First-principles data

SrZrPI (space group No. 160), (11-20)-oriented surface, film thickness 6.1 Å
functional: GGA-PBEsol
surface energy: 0.68 J/m2

Cu2ZnSiS4 (space group Pmn21), I substituting for S (site 2 of 3), 1 in 16
functional: HSE06 hybrid DFT
substitution energy: 2.89 eV